{"formula": "YCuIn", "sg": "P63/mmc", "xc": "DFT-r2SCAN", "d_NN(Cu–In) [Å]": 2.65, "d_NN(Y–Cu) [Å]": 3.19}
{"formula": "Zr4Cu3As8", "sg": "#115", "xc": "DFT-r2SCAN", "d_NN(Cu–As) [Å]": 2.39, "d_NN(As–As) [Å]": 2.67, "d_NN(Zr–As) [Å]": 2.82}